parallel bilayer of BN midway between Ab Bc and Ab Ca stacking, at 0.5 GPa vertical pressure, sites listed from the bottom up, capitals for anions by LDA (remark: not checked against measurements) => energy (enthalpy) relative to Ab Bc stacking 5.44 meV per unit cell, interlayer separation measured between the facing planes of atoms 3.219 Å